DFT results

PbHgSe2 (lead mercury selenide) [Pmc21]
functional: DFT (r2SCAN)
lowest photon energy hν with α ≥ 10 μm⁻¹: 1.974 eV
reflectivity at 589 nm: 33.10 %
n at 589 nm: 3.603
optical constant k at λ = 589 nm: 0.595
n at 193 nm: 1.569
optical constant k at λ = 193 nm: 1.595

lutetium sesquisulfide [Pnma], on the lattice of Sb2S3
functional: rev-vdW-DF2
lowest photon energy hν with α ≥ 10 μm⁻¹: 2.560 eV
reflectivity at 589 nm: 28.14 %
n at 589 nm: 3.254
n at 193 nm: 1.821
optical constant k at λ = 193 nm: 2.217

SrGe3Te4 [Pm]
functional: hybrid DFT (HSE06)
lowest photon energy hν with α ≥ 10 μm⁻¹: 1.369 eV
reflectivity at 589 nm: 46.65 %
n at 589 nm: 4.148
optical constant k at λ = 589 nm: 2.144
n at 193 nm: 1.352
optical constant k at λ = 193 nm: 2.117

cubic zinc dioxide, +1% uniaxial strain along [110]
functional: DD-PBE0
lowest photon energy hν with α ≥ 10 μm⁻¹: 5.311 eV
reflectivity at 589 nm: 8.396 %
n at 589 nm: 1.816
optical constant k at λ = 589 nm: 0.000
n at 193 nm: 1.996
optical constant k at λ = 193 nm: 0.272

Aurivillius-phase barium bismuth tantalate [I4/mmm]
functional: hybrid DFT (HSE06)
lowest photon energy hν with α ≥ 10 μm⁻¹: 4.897 eV
reflectivity at 589 nm: 15.75 %
n at 589 nm: 2.316
optical constant k at λ = 589 nm: 0.000
n at 193 nm: 2.883
optical constant k at λ = 193 nm: 1.405

CaMgGe (calcium magnesium germanide) [P-62m]
functional: hybrid DFT (HSE06)
lowest photon energy hν with α ≥ 10 μm⁻¹: 1.789 eV
reflectivity at 589 nm: 58.60 %
n at 589 nm: 6.088
optical constant k at λ = 589 nm: 2.929
n at 193 nm: 1.010
optical constant k at λ = 193 nm: 1.958

Zn3BeTeS3 [Ima2]
functional: DFT (PBEsol)
lowest photon energy hν with α ≥ 10 μm⁻¹: 3.180 eV
reflectivity at 589 nm: 23.82 %
n at 589 nm: 2.905
optical constant k at λ = 589 nm: 0.072
n at 193 nm: 2.106
optical constant k at λ = 193 nm: 2.352

K3Ag3SbAs [R3m], at 4.5 GPa
functional: DFT (PBEsol)
lowest photon energy hν with α ≥ 10 μm⁻¹: 1.495 eV
reflectivity at 589 nm: 49.04 %
n at 589 nm: 4.138
optical constant k at λ = 589 nm: 2.466
n at 193 nm: 1.231
optical constant k at λ = 193 nm: 1.192

NaBaAgHfS4 [P-42c]
functional: LAK
lowest photon energy hν with α ≥ 10 μm⁻¹: 3.325 eV
reflectivity at 589 nm: 16.97 %
n at 589 nm: 2.401
optical constant k at λ = 589 nm: 0.000
n at 193 nm: 2.102
optical constant k at λ = 193 nm: 1.436

Cd5Hg3S8 (cadmium mercury sulfide) [P3m1], P3m1 order with 25% unlike pairs
functional: hybrid DFT (HSE06)
lowest photon energy hν with α ≥ 10 μm⁻¹: 2.750 eV
reflectivity at 589 nm: 19.38 %
n at 589 nm: 2.522
optical constant k at λ = 589 nm: 0.331
n at 193 nm: 2.250
optical constant k at λ = 193 nm: 1.107

HSbSe2 [C2/m]
functional: HSE06+D3
lowest photon energy hν with α ≥ 10 μm⁻¹: 2.569 eV
reflectivity at 589 nm: 30.43 %
n at 589 nm: 3.442
optical constant k at λ = 589 nm: 0.243
n at 193 nm: 1.321
optical constant k at λ = 193 nm: 1.788

Ba2BiTaO6 [C2/m]
functional: DFT (r2SCAN)
lowest photon energy hν with α ≥ 10 μm⁻¹: 3.629 eV
reflectivity at 589 nm: 16.69 %
n at 589 nm: 2.381
optical constant k at λ = 589 nm: 0.000
n at 193 nm: 1.896
optical constant k at λ = 193 nm: 1.523

PbTiAs2O8 [C2/m], on the lattice of BaTiAs2O8
functional: hybrid DFT (HSE06)
lowest photon energy hν with α ≥ 10 μm⁻¹: 4.802 eV
reflectivity at 589 nm: 9.891 %
n at 589 nm: 1.918
optical constant k at λ = 589 nm: 0.000
n at 193 nm: 2.075
optical constant k at λ = 193 nm: 0.744

CuGa4AlTe8 (copper gallium aluminum telluride) [P-42m], +3% uniaxial strain along [001], other dimensions held
functional: DFT (PBEsol)
lowest photon energy hν with α ≥ 10 μm⁻¹: 1.514 eV
reflectivity at 589 nm: 37.86 %
n at 589 nm: 3.877
optical constant k at λ = 589 nm: 1.083
n at 193 nm: 1.229
optical constant k at λ = 193 nm: 2.251

AlIn3P2Sb2 [P3m1], +1% biaxial strain in the (10-10) plane
functional: mTASK
remark: doubtful: so small a gap may close between the k-points
lowest photon energy hν with α ≥ 10 μm⁻¹: 2.532 eV
reflectivity at 589 nm: 29.15 %
n at 589 nm: 3.325
optical constant k at λ = 589 nm: 0.258
n at 193 nm: 1.694
optical constant k at λ = 193 nm: 2.361

MgBa2SeO6 [Fm-3m], +1.2% biaxial strain in the (001) plane
functional: DFT (r2SCAN)
lowest photon energy hν with α ≥ 10 μm⁻¹: 6.184 eV
reflectivity at 589 nm: 13.48 %
n at 589 nm: 2.149
optical constant k at λ = 589 nm: 0.134
n at 193 nm: 2.500
optical constant k at λ = 193 nm: 0.350

BeMg3TeS3 [Amm2]
functional: BEEF-vdW
lowest photon energy hν with α ≥ 10 μm⁻¹: 3.829 eV
reflectivity at 589 nm: 16.76 %
n at 589 nm: 2.386
optical constant k at λ = 589 nm: 0.000
n at 193 nm: 2.426
optical constant k at λ = 193 nm: 1.947

Ca2Si3O8 [C2/m], -1% biaxial strain in the (001) plane
functional: hybrid DFT (HSE06)
lowest photon energy hν with α ≥ 10 μm⁻¹: 8.127 eV
reflectivity at 589 nm: 6.682 %
n at 589 nm: 1.697
optical constant k at λ = 589 nm: 0.000
n at 193 nm: 1.857
optical constant k at λ = 193 nm: 0.000

Li8SnGeO8 [Amm2]
functional: DFT (r2SCAN)
lowest photon energy hν with α ≥ 10 μm⁻¹: 4.605 eV
reflectivity at 589 nm: 7.711 %
n at 589 nm: 1.769
optical constant k at λ = 589 nm: 0.000
n at 193 nm: 1.904
optical constant k at λ = 193 nm: 0.313

CdAs2 [I4122]
functional: DFT (LDA)
lowest photon energy hν with α ≥ 10 μm⁻¹: 1.430 eV
reflectivity at 589 nm: 50.78 %
n at 589 nm: 4.977
optical constant k at λ = 589 nm: 2.173
n at 193 nm: 1.116
optical constant k at λ = 193 nm: 2.233

AlAgGeS4 [I-4]
functional: PBE0
lowest photon energy hν with α ≥ 10 μm⁻¹: 4.687 eV
reflectivity at 589 nm: 14.76 %
n at 589 nm: 2.248
optical constant k at λ = 589 nm: 0.000
n at 193 nm: 2.933
optical constant k at λ = 193 nm: 1.001

TlRb2PO4 [Imm2], on the lattice of K2TlPO4
functional: DFT (r2SCAN)
lowest photon energy hν with α ≥ 10 μm⁻¹: 4.749 eV
reflectivity at 589 nm: 8.948 %
n at 589 nm: 1.854
optical constant k at λ = 589 nm: 0.000
n at 193 nm: 2.018
optical constant k at λ = 193 nm: 0.878

columbite-type tin(IV) oxide, -3% biaxial strain in the (100) plane
functional: DFT (r2SCAN)
lowest photon energy hν with α ≥ 10 μm⁻¹: 4.315 eV
reflectivity at 589 nm: 11.93 %
n at 589 nm: 2.055
optical constant k at λ = 589 nm: 0.000
n at 193 nm: 2.235
optical constant k at λ = 193 nm: 0.504
measured: unstrained SnO2 (P42/mnm): refractive index 2 (mean index)

Al3GaN4 (aluminum gallium nitride) [Pm-3m]
functional: hybrid DFT (HSE06)
lowest photon energy hν with α ≥ 10 μm⁻¹: 6.843 eV
reflectivity at 589 nm: 14.47 %
n at 589 nm: 2.228
optical constant k at λ = 589 nm: 0.000
n at 193 nm: 2.769
optical constant k at λ = 193 nm: 0.054